B3LYP-D4/C-PCM with 12 explicit outer waters gives aqueous [As(C2H4NO2)(OH)5]⁻ (octahedral, singlet, ligand bound by 1 amine N; ligand, in any protonation state: glycinate) an average bond distance between As and the amine N of the ligand of 2.070 Å, a ⟨r(As–OOH)⟩ of 1.834 Å, a total number of HBs donated to the outer solvating waters of 5 and a H-bond count with outer waters (solute as acceptor) of 7.